Simulation summary

With vdW-DF2, we obtain for La4ZrTi3Si4 in #121 (remark: doubtful: it includes the strain energy of another functional's geometry) an energy of mixing from LaZrSi and LaTiSi in the P4/nmm structure of 7.859 meV/atom.